HSE06 on r²SCAN geometries predicts that an In atom (bonded to 6 O; 3.72 Å from the defect) at an O vacancy holding one H (charge +1; as H on metal; the missing O was bonded to 3 In and 1 Zn; nearest metals Zn at 2.1 Å, In at 2.1 Å, In at 2.6 Å, In at 2.8 Å and Ga at 3.0 Å) in amorphous InGaZnO4 (remark: such values missed their lab check, which had only other elements; a learned potential made the glass; the structure isn't a minimum in HSE06) has an indium-115 quadrupolar coupling C_Q of 227 MHz.